Computed values

[DFT-LDA] Ta5NbN3 (space group Cm), neutral Nb-on-Ta antisite (site 3 of 3), 27-atom cell, from the pure elements (remark: doubtful: it includes the strain energy of another functional's geometry): defect formation enthalpy ΔH_f = -0.03 eV
[PW91] Hg2SSe(11-20) surface (space group P3m1, trigonal), film thickness 4.3 Å (remark: doubtful: it includes the strain energy of another functional's geometry): surface energy γ = 0.09 J/m^2
[PET-OMat-S (machine-learned potential)] Hf3ZrTi2N6 (space group P-1, triclinic), Ru incorporated on the Ti sublattice (Ru_Ti), 1/4 substitution: ΔE_sub = 4.43 eV
[DFT (PBEsol)] Al3GaN4 (space group Pm-3m, cubic), neutral interstitial N (N_i), supercell of 32 atoms: maximum host-atom displacement = 0.644 angstrom